When the (001) surface of C2H3KS3 [P21/c] (ending in S over H, from the bulk band edges) is calculated with hybrid DFT (HSE06), the CBM depth below vacuum is 2.73 eV.
When SbTa [P4/nmm] is calculated with r²SCAN+rVV10, the shortest Ta–Sb bond length is 2.83 Å.